Simulation summary

formula; symmetry; system; theory; remark; substitution energy E_sub [eV]
TaSi2C3; Cm, No. 8; W_Ta center (site 2 of 2), 1/6 substitution; OFR2; doubtful: it includes the strain energy of another functional's geometry; 1.04
Nb4VO12; P1, No. 1; Hf_Nb center (site 2 of 4), 1/8 substitution; r²SCAN; doubtful: the cell isn't fully relaxed; -1.62
AlCu3Ag3; R3m, No. 160; Pd_Ag center (site 3 of 3), 1/12 substitution; r2SCAN+SOC; doubtful: it includes the strain energy of another functional's geometry; -0.53
Hf3C2Si; P6_3/mmc, No. 194; Mo_Hf center (3-fold site), 1/18 substitution; PET-MAD-S 1.6 (machine-learned potential); -; 0.85